Computed values

B2GP-PLYP-D3(BJ)//ωB97X-D3(BJ) run on gas-phase dissociative ionization e⁻ + IrCp(CO)(CNMe) → IrCp(CNMe)⁺ + CO + 2 e⁻, CNMe: methyl isocyanide (remark: not checked against measurements) finished: 0 K thermochemical threshold energy = 9.26 eV
CCSD(T)//ωB97X-D3(BJ) run on gas-phase ion-pair dissociation e⁻ + RuH2F2 → RuH2F⁺ (rearranged) + F⁻ + e⁻ (remark: not checked against measurements) finished: 0 K thermochemical threshold energy = 9.81 eV